clean RuAl(110) surface, surface Ru atom (bonded to 6 Al and 4 Ru, and to 2 C of the adsorbate; 0.1 Å above the adsorbate-free surface's top heavy atom; one of 2 alike) beside intact adsorbed Pt(MeCp)Me3, θ = 1.00 nm⁻² by r²SCAN+rVV10 (remark: partly dissociated, with a bond stretched by over 18%; at best metastable, as a reacted form is lower) => Ru-Al bond length (min) 2.52 Å, largest bond length d(Ru–Al) 2.65 Å, shortest Ru–Ru bond 2.98 Å, length of the longest ruthenium–ruthenium bond 3.05 Å, shortest Ru–C_ads bond distance 2.18 Å, largest Ru(surface)–C(adsorbate) bond distance 2.25 Å